Computed values

According to LDA, gamma-TiAl (under biaxial strain of +3% in the (001) plane) has a resistivity times mean free path, ρλ (in the basal plane) of 8.015 10⁻¹⁶ Ω m² and a resistivity times mean free path, ρλ (along c) of 11.14 10⁻¹⁶ Ω m².
According to r2SCAN, TiMoN2 (space group P-6m2) has a resistivity times mean free path, ρλ (in the basal plane) of 24.70 10⁻¹⁶ Ω m², a resistivity times mean free path, ρλ (along c) of 63.45 10⁻¹⁶ Ω m², a Poisson's ratio (Hill average) of 0.217, a longitudinal speed of sound in a polycrystal of 9.288 km/s, a transverse speed of sound in a polycrystal of 5.582 km/s and an elastic Debye temperature of 858.2 K.
At the PBEsol level, Sc2C (space group R-3m) shows a resistivity times mean free path, ρλ (in the basal plane) of 13.16 10⁻¹⁶ Ω m² and a resistivity times mean free path, ρλ (along c) of 85.40 10⁻¹⁶ Ω m².
According to optB86b-vdW, fcc Ti (+1.6% (111) biaxial strain, out-of-plane dimension fixed) has a resistivity times mean free path, ρλ (in the basal plane) of 5.394 10⁻¹⁶ Ω m², a resistivity times mean free path, ρλ (along c) of 5.706 10⁻¹⁶ Ω m², an energy relative to the unstrained cell of 6.136 meV/atom and a mean in-plane stress, positive in tension of 3.932 GPa.
According to PBEsol, delta′-NbN (under 12 GPa pressure) has a resistivity times mean free path, ρλ (in the basal plane) of 23.25 10⁻¹⁶ Ω m² and a resistivity times mean free path, ρλ (along c) of 15.63 10⁻¹⁶ Ω m².
According to PBEsol, C1 Ta1 Ti1 (space group P3m1) (using the TaVC cell parameters) has a resistivity times mean free path, ρλ (in the basal plane) of 7.614 10⁻¹⁶ Ω m² and a resistivity times mean free path, ρλ (along c) of 8.982 10⁻¹⁶ Ω m².
According to r2SCAN, hcp Hf (space group P63/mmc) (+2% biaxial strain in the (0001) plane) has a resistivity times mean free path, ρλ (in the basal plane) of 14.38 10⁻¹⁶ Ω m², a resistivity times mean free path, ρλ (along c) of 13.14 10⁻¹⁶ Ω m², an energy relative to the unstrained cell of 11.81 meV/atom and a mean in-plane stress, positive in tension of 4.185 GPa.
According to AM05, Mo1 P1 (space group P-6m2) (+0.8% strain applied along the [0001] axis) has a resistivity times mean free path, ρλ (in the basal plane) of 12.37 10⁻¹⁶ Ω m², a resistivity times mean free path, ρλ (along c) of 8.907 10⁻¹⁶ Ω m², an energy relative to the unstrained cell of 1.136 meV/atom and a uniaxial stress, positive in tension of 3.267 GPa.
According to PBEsol, NaCl-type LaTe (under biaxial strain of -3% in the (111) plane) has a resistivity times mean free path, ρλ (in the basal plane) of 14.50 10⁻¹⁶ Ω m², a resistivity times mean free path, ρλ (along c) of 14.01 10⁻¹⁶ Ω m², an energy relative to the unstrained cell of 6.807 meV/atom and a mean in-plane stress, positive in tension of -1.183 GPa.
At the PBEsol level, W2GeSi3 (space group P4mm) shows a resistivity times mean free path, ρλ (in the basal plane) of 50.36 10⁻¹⁶ Ω m², a resistivity times mean free path, ρλ (along c) of 37.07 10⁻¹⁶ Ω m², a Poisson's ratio (Hill average) of 0.173, a longitudinal speed of sound in a polycrystal of 6.652 km/s, a transverse speed of sound in a polycrystal of 4.184 km/s and an elastic Debye temperature of 572.4 K.
At the PW91 level, α-Sc (-4.5% strain applied along the [0001] axis) shows a resistivity times mean free path, ρλ (in the basal plane) of 13.78 10⁻¹⁶ Ω m², a resistivity times mean free path, ρλ (along c) of 5.028 10⁻¹⁶ Ω m², an energy relative to the unstrained cell of 15.03 meV/atom and a uniaxial stress, positive in tension of -4.374 GPa.
At the r2SCAN level, Al1 Cu1 Ru1 (space group I4mm) (using the NiCuAl cell parameters) shows a resistivity times mean free path, ρλ (in the basal plane) of 5.993 10⁻¹⁶ Ω m² and a resistivity times mean free path, ρλ (along c) of 12.13 10⁻¹⁶ Ω m².
At the r2SCAN level, Cu3 Ni1 (space group P-6m2) shows a resistivity times mean free path, ρλ (in the basal plane) of 6.126 10⁻¹⁶ Ω m² and a resistivity times mean free path, ρλ (along c) of 11.14 10⁻¹⁶ Ω m².
At the PBE level, Ni1 Si2 (space group Fm-3m) (-2.25% strain applied along the [001] axis) shows a resistivity times mean free path, ρλ (in the basal plane) of 12.29 10⁻¹⁶ Ω m², a resistivity times mean free path, ρλ (along c) of 13.50 10⁻¹⁶ Ω m², an energy relative to the unstrained cell of 1.146 meV/atom and a uniaxial stress, positive in tension of -1.357 GPa.
According to PBEsol, NbTiMo (space group I4mm) has a resistivity times mean free path, ρλ (in the basal plane) of 5.672 10⁻¹⁶ Ω m² and a resistivity times mean free path, ρλ (along c) of 9.945 10⁻¹⁶ Ω m².
According to PBEsol, C1 Mo1 Ti1 (space group I41md) has a resistivity times mean free path, ρλ (in the basal plane) of 12.24 10⁻¹⁶ Ω m², a resistivity times mean free path, ρλ (along c) of 17.56 10⁻¹⁶ Ω m², a Poisson's ratio (Hill average) of 0.325, a longitudinal speed of sound in a polycrystal of 6.851 km/s, a transverse speed of sound in a polycrystal of 3.489 km/s and an elastic Debye temperature of 499.9 K.